Computed values

Within PW6B95-D3(BJ)//ωB97X-D3(BJ), the gas-phase reaction HfCpCl3 + SiH3OH → Hf(OSiH3)CpCl2 + HCl (second reactant: a molecular model of a lone silanol, in its smallest model; surface modeled: silica) (remark: not checked against measurements) is found to have an activation enthalpy at 298 K relative to the separated reactants on the singlet surface of 7.3 kJ/mol.